| Crystal | Symmetry | System | Theory | Remark | Result |
|---|---|---|---|---|---|
| ordered Hg$_{0.5}$Cd$_{0.5}$Te | No. 31 | - | HSE06+SOC | - | σ/τ at zero doping and T = 300 K 0.00013 ×10¹⁸ per Ω m s; σ/τ at zero doping and T = 600 K 0.031 ×10¹⁸ per Ω m s; σ/τ at zero doping and T = 900 K 0.24 ×10¹⁸ per Ω m s |
| 6H-RbMgCl3 | P63/mmc | - | r²SCAN+rVV10 | - | mean on-site force constant Φ$_{ii}$ of Rb 21 N/m; mean on-site force constant Φ$_{ii}$ of Mg 97 N/m; mean on-site force constant Φ$_{ii}$ of Cl 61 N/m |
| NbBr4 | C2/m | electrons | HSE06+SOC | - | peak thermoelectric power factor per relaxation time at 300 K 6.2 ×10¹⁰ W/(m K² s); peak thermoelectric power factor per relaxation time at 600 K 12 ×10¹⁰ W/(m K² s); peak thermoelectric power factor per relaxation time at 900 K 13 ×10¹⁰ W/(m K² s) |
| CaAg$_{4}$F$_{6}$ | No. 1 | electrons in the conduction band | r²SCAN+SOC | The undoped crystal's own electrons and holes change the coefficient by 10 μV/K or more up to 10¹⁸ per cm³ at 900 K, and the second set's often at heavier doping and lower temperature too. Those values hang on the gap, and on giving electrons and holes the same relaxation time. r2SCAN usually makes a gap too narrow. HSE06 gives these bands a gap of 2.35 eV | Seebeck coefficient α for a doping density of 1e+18/cm³ at 300 K -422 μV K⁻¹; Seebeck coefficient α for a doping density of 1e+19/cm³ at 300 K -230 μV K⁻¹; Seebeck coefficient α for a doping density of 1e+20/cm³ at 300 K -78 μV K⁻¹ |
| C9H17NO6 | P21 | - | r²SCAN | - | refractive index for light polarized at θ = 57° from z and φ = 180° from x 1.539; n (E ∥ b) 1.576; refractive index for light polarized at θ = 33° from z and φ = 0° from x 1.623 |
| Cr$_{2}$S$_{3}$ (chromium(III) sulfide) | No. 163 | at 600 K | r²SCAN | - | intragrain lattice thermal conductivity along a for a grain size of 100 nm 5.1 W m-1 K-1; b-axis κ$_{ph}$ within one 100 nm crystallite 5.1 W m-1 K-1; intragranular κ$_{lat}$ along the c axis (grain size 100 nm) 3.2 W m-1 K-1 |
| Ag$_{2}$GeTe$_{3}$ | No. 36 | electrons in the conduction band | r²SCAN+SOC | The undoped crystal's own electrons and holes change the coefficient by 10 μV/K or more up to 10¹⁹ per cm³ at 600 K and up to 10²⁰ at 900 K, and the second set's often at heavier doping and lower temperature too. Those values hang on the gap, and on giving electrons and holes the same relaxation time. r2SCAN usually makes a gap too narrow. HSE06 gives these bands a gap of 0.44 eV | Seebeck coefficient α for a doping density of 1e+18/cm³ at 900 K -9 μV K⁻¹; Seebeck coefficient α for a doping density of 1e+19/cm³ at 900 K -46 μV K⁻¹; Seebeck coefficient α for a doping density of 1e+20/cm³ at 900 K -200 μV K⁻¹; Seebeck coefficient α for a doping density of 1e+21/cm³ at 900 K -107 μV K⁻¹ |
| CaLaMnSnO$_{6}$ | No. 1 | - | r²SCAN+U and HSE06 | - | maximum longitudinal piezoelectric coefficient e$_{33}$* 0.21 C/m²; largest longitudinal piezoelectric modulus d 1.6 pC/N; highest piezoelectric d constant for shear deformation 3.0 pC/N; unsigned hydrostatic piezo coefficient d$_{h}$ 1.0 pC/N; max. longitudinal piezo voltage constant g 9.0 mV m/N; square of the maximum thickness-mode electromechanical coupling factor 0.1 % |
| Cs$_{2}$CrF$_{6}$ | No. 225 | - | r²SCAN+U | - | Cs-projected mean phonon frequency 59 cm⁻¹; Cr-projected mean phonon frequency 374 cm⁻¹; F-projected mean phonon frequency 276 cm⁻¹ |
| LaAsO$_{3}$ | No. 11 | holes | r²SCAN+SOC | - | Seebeck coefficient α for a doping density of 1e+18/cm³ at 300 K 602 μV K⁻¹; Seebeck coefficient α for a doping density of 1e+19/cm³ at 300 K 404 μV K⁻¹; Seebeck coefficient α for a doping density of 1e+20/cm³ at 300 K 213 μV K⁻¹; Seebeck coefficient α for a doping density of 1e+21/cm³ at 300 K 81 μV K⁻¹ |
| Ba$_{3}$MgTiWO$_{9}$ | No. 186 | - | HSE | - | ε$_{∞}$ 3.96; optical refractive index 1.99; Δn 0.007; normal-incidence reflectance below the band gap 0.110; α$_{e}$ 24.5 Å³ per formula unit |
| LiAs | P21/c | electrons | r²SCAN+SOC | The undoped crystal's own electrons and holes change the coefficient by 10 μV/K or more up to 10¹⁸ per cm³ at 600 K and up to 10¹⁹ at 900 K, and the second set's often at heavier doping and lower temperature too. Those values hang on the gap, and on giving electrons and holes the same relaxation time. r2SCAN usually makes a gap too narrow. HSE06 gives these bands a gap of 0.98 eV | Seebeck coefficient α for a doping density of 1e+18/cm³ at 300 K -485 μV K⁻¹; Seebeck coefficient α for a doping density of 1e+19/cm³ at 300 K -290 μV K⁻¹; Seebeck coefficient α for a doping density of 1e+20/cm³ at 300 K -117 μV K⁻¹; Seebeck coefficient α for a doping density of 1e+21/cm³ at 300 K -51 μV K⁻¹ |
| SrAl$_{2}$Sb$_{2}$ | No. 166 | at 300 K | r²SCAN+rVV10 | - | upper cut-off frequency enclosing 50% of the integrated spectral thermal conductivity κ(ω) for 100 nm grains 75 cm⁻¹; upper cut-off frequency enclosing 90% of the integrated spectral thermal conductivity κ(ω) for 100 nm grains 112 cm⁻¹ |
| Pb$_{3}$Zr$_{2}$TiO$_{9}$ | No. 8 | - | r²SCAN | - | computed band gap 3.1 eV |
| AuInS$_{2}$ | No. 194 | at 600 K | r²SCAN | - | median group velocity of heat-carrying phonons along the direction of lowest thermal conductivity 1.4 km s⁻¹; median τ$_{ph}$ (heat carriers, lowest-κ direction) 18 ps |
| C$_{3}$H$_{4}$KN$_{7}$O | No. 4 | - | r²SCAN+rVV10 and r²SCAN | - | maximum TSM electromechanical coupling k² 1.8 %; maximum e$_{31}$,f 0.35 C/m²; highest figure of merit for piezoelectric energy harvesting 2.9 GPa |